Computed values

Al replacing Ga, plus added H, near the interface of an amorphous HfO$_2$ layer on amorphous InGaZnO$_4$, 1.0 Å from interface 1 on the amorphous InGaZnO$_4$ side by HSE (remark: one site in one model) → net spin magnetic moment in charge state +1 0.00 Bohr magnetons